Simulation summary

crystal & symmetry & case & method & remark & result \\
\hline
Pt5LiAg2 & I4/mmm & - & r²SCAN & - & lattice parameter a 3.911 Å; unit-cell parameter c 15.93 Å; crystallographic density D$_x$ 16.33 g/cm³; mean NN distance 2.709 Å; smallest first-neighbour distance of silver 2.766 Å; longest Ag–neighbour distance in the first coordination sphere 2.902 Å \\
Hf$_4$MoWPb$_2$ & #123 & ε$_{biax}$ = +3% in the (100) plane, all other strains zero & rMS-RPBEl & - & near-Fermi-level density of states (DOS, window half-width ≈ 0.2 eV) 0.536 states/eV per atom \\
In$_4$Hf$_2$SnO$_{12}$ & #1 & - & PBEsol & - & electron effective mass 0.26 m₀ \\
MgYAu$_2$ & #38 & - & WC & doubtful: it includes the strain energy of another functional's geometry & E − E(P63/mmc) 91.29 meV/atom \\